Computed values

LDA gives Fe3CoPdMn (space group P3m1) (at 10 GPa) a magnetic moment of 1.95 μB/atom.

PBEsol gives VS (space group P63mc) (spins up-down-up-down) a magnetic moment of 0.00 μB/atom.

LDA (VWN) gives CrFeRu$_2$Ta$_2$ (space group No. 12) a magnetic moment of 0.18 μB/atom.

r²SCAN gives Co2AgCu (space group P4mm) a magnetic moment of 0.91 μB/atom.

PBEsol gives MgMn$_2$O$_6$Pb (space group No. 146) a magnetic moment of 0.60 μB/atom.

HSEsol predicts that F$_4$Gd$_3$S$_2$ (space group No. 139) has a magnetic moment of 2.34 μB/atom.

r²SCAN predicts that F$_6$IrNa (space group No. 166) has a magnetic moment of 0.25 μB/atom.

rVV10 predicts that CsF$_6$Os (space group No. 166) (uniaxial [1$\bar{1}$00] strain of -0.5%) has a magnetic moment of 0.38 μB/atom.